Calculated properties

* As3Ga6NP2 (Pm, monoclinic), C_{N}, 1 in 4: r2SCAN substitution energy E_sub 1.54 eV
* Th2S3-type titanium(III) oxide, Hf_{Ti} (site 2 of 2), 1 in 16: r2SCAN (remark: doubtful) substitution energy E_sub -0.33 eV
* Ba2GaPt3 (Pmm2, orthorhombic), Ge_{Ga}, 1 in 4: PET-OMat-S (machine-learned potential) substitution energy E_sub 0.01 eV
* BaCN2 (R-3c), B substituting for C, 1 in 12: PET-OMat-S+D3(BJ) (machine-learned potential) substitution energy E_sub 0.49 eV